Calculations on C$_{32}$H$_{30}$Mn$_{2}$N$_{2}$O$_{10}$ (space group P$\bar{1}$, #2) with r²SCAN+rVV10 yield an electron mass (at 2° from b) of 40 m_e.

With r²SCAN, we obtain for ordered CuTe$_{0.5}$Se$_{0.5}$S (space group Cmc2$_1$, No. 36) an electron mass (along a) of 0.33 m_e, an electron mass (along c) of 3.2 m_e and an electron mass (along b) of 3.9 m_e.

With r²SCAN+rVV10, we obtain for Sr3As2 (space group I-42d) an electron mass (in the ab plane) of 0.26 m_e and an electron mass (along c) of 0.19 m_e.

Calculations on Pt$_{2}$In$_{14}$Ga$_{3}$O$_{8}$F$_{15}$ (space group R$\bar{3}$, #148) with r²SCAN yield an electron mass (in the ab plane) of 0.43 m_e and an electron mass (along c) of 1.8 m_e.

With r²SCAN+rVV10, we obtain for C$_{22}$H$_{28}$N$_{2}$O$_{2}$S$_{2}$ (space group C2, #5) an electron mass (along c) of 0.63 m_e.

Calculations on BiZnO$_{2}$I (space group P2$_{1}$/m, #11) with r²SCAN+rVV10 yield an electron mass (at 4° from a) of 0.54 m_e, an electron mass (at 4° from the normal to the ab plane) of 0.90 m_e and an electron mass (along b) of 1.1 m_e.

Calculations on Tl2SrNpBr8 (space group P2/m) with r²SCAN+rVV10 yield an electron mass (along b) of 12 m_e, an electron mass (at 20° from the normal to the ab plane) of 16 m_e and an electron mass (at 20° from a) of 32 m_e.

Calculations on Sr$_{3}$CuNb$_{2}$O$_{9}$ (space group C2/m, #12) with r²SCAN yield an electron mass (at 26° from [101]) of 1.9 m_e, an electron mass (along b) of 2.2 m_e and an electron mass (at 6° from [10−1]) of 27 m_e.

Calculations on ordered AuI$_{0.25}$Cl$_{0.75}$ (space group Cmm2, #35) with r²SCAN+rVV10 yield an electron mass (along a) of 0.82 m_e, an electron mass (along b) of 0.89 m_e and an electron mass (along c) of 1.2 m_e.

With r²SCAN+rVV10, we obtain for C$_{24}$H$_{30}$Cd$_{2}$N$_{2}$O$_{10}$ (space group P$\bar{1}$, #2) an electron mass (at 6° from a) of 2.2 m_e and an electron mass (at 13° from c) of 4.6 m_e.

Calculations on ZnCoAs$_{2}$O$_{7}$ (space group P2$_{1}$/c, #14) with r²SCAN+U yield an electron mass (at 4° from the normal to the ab plane) of 0.35 m_e, an electron mass (at 4° from a) of 0.36 m_e and an electron mass (along b) of 0.40 m_e.

With r²SCAN, we obtain for Ac$_{2}$H$_{2}$TeSe (space group P$\bar{3}$m1, #164) an electron mass (in the ab plane) of 0.30 m_e and an electron mass (along c) of 0.48 m_e.

Calculations on RbSrHoBr$_{6}$ (space group P$\bar{3}$1c, #163) with r²SCAN+rVV10 yield an electron mass (in the ab plane) of 3.8 m_e and an electron mass (along c) of 16 m_e.

With r²SCAN+rVV10, we obtain for AgVICl$_{6}$ (space group P1, #1) an electron mass (at 18° from [11−1]) of 7.0 m_e and an electron mass (at 22° from [1−11]) of 10 m_e.

Calculations on Na$_{2}$Cu$_{5}$Si$_{4}$O$_{14}$ (space group P$\bar{1}$, #2) with r²SCAN yield an electron mass (at 35° from the normal to the ab plane) of 5.1 m_e and an electron mass (at 25° from a) of 43 m_e.

Calculations on MnCr$_{2}$GeS$_{6}$ (space group R3, #146) with r²SCAN yield an electron mass (in the ab plane) of 0.98 m_e and an electron mass (along c) of 1.3 m_e.

With r²SCAN+U+rVV10, we obtain for Ca$_{3}$MnBr$_{8}$ (space group R$\bar{3}$m, #166) an electron mass (in the ab plane) of 0.59 m_e and an electron mass (along c) of 1.7 m_e.

With r²SCAN, we obtain for CdSiAsP (space group I212121) an electron mass (along b) of 0.29 m_e, an electron mass (along a) of 0.30 m_e and an electron mass (along c) of 0.51 m_e.

With r²SCAN+rVV10, we obtain for Cs$_{4}$HfSe$_{4}$ (space group I$\bar{4}$2m, #121) an electron mass (in the ab plane) of 1.1 m_e and an electron mass (along c) of 0.74 m_e.

With r²SCAN, we obtain for SrAlRuO6 (space group P312) an electron mass (in the ab plane) of 2.7 m_e and an electron mass (along c) of 16 m_e.

Calculations on TlMn(SO$_{4}$)$_{2}$ (space group P$\bar{1}$, #2) with r²SCAN+U yield an electron mass (at 3° from a) of 5.8 m_e.

Calculations on SrGa$_{2}$S$_{4}$ (strontium thiogallate) (space group Cccm, #66) with r²SCAN yield an electron mass (along a) of 0.40 m_e, an electron mass (along c) of 0.50 m_e and an electron mass (along b) of 0.62 m_e.

Calculations on C$_{22}$H$_{12}$S (space group P2$_{1}$, #4) with r²SCAN+rVV10 yield an electron mass (along b) of 3.5 m_e and an electron mass (along a) of 5.1 m_e.

Calculations on MgMn3Cl8 (space group R-3m) with r²SCAN+U+rVV10 yield an electron mass (in the ab plane) of 1.7 m_e.

With r²SCAN+rVV10, we obtain for (H$_{3}$O)$_{4}$(SO$_{4}$)$_{2}$·9H$_{2}$O (space group Cm, #8) an electron mass (at 11° from [10−1]) of 0.54 m_e, an electron mass (at 15° from [101]) of 0.55 m_e and an electron mass (along b) of 0.57 m_e.

With r²SCAN, we obtain for NaMnSeS (space group Pmmn) an electron mass (along a) of 0.35 m_e, an electron mass (along c) of 3.3 m_e and an electron mass (along b) of 7.9 m_e.

With r²SCAN, we obtain for finnemanite (Pb$_{5}$As$_{3}$O$_{9}$Cl) an electron mass (in the ab plane) of 0.68 m_e and an electron mass (along c) of 0.55 m_e.

With r²SCAN+rVV10, we obtain for C16H14Br2S2 (space group P1) an electron mass (at 13° from the normal to the ac plane) of 1.1 m_e and an electron mass (at 12° from a) of 3.2 m_e.

Calculations on Fe$_{2}$O$_{2}$(TeO$_{3}$) (space group P2$_{1}$/c, #14) with r²SCAN+U yield an electron mass (along b) of 4.0 m_e and an electron mass (along a) of 9.9 m_e.

Calculations on CuTi$_{3}$Sn$_{2}$(PO$_{4}$)$_{6}$ (space group P1, #1) with r²SCAN+U yield an electron mass (at 5° from [1−11]) of 7.5 m_e and an electron mass (at 11° from [11−1]) of 30 m_e.

With r²SCAN, we obtain for Sn$_{3}$W(PO$_{4}$)$_{6}$ (space group R3, #146) an electron mass (in the ab plane) of 18 m_e and an electron mass (along c) of 23 m_e.

With r²SCAN, we obtain for PbFCl-type lanthanum fluoride selenide an electron mass (in the ab plane) of 0.38 m_e and an electron mass (along c) of 1.2 m_e.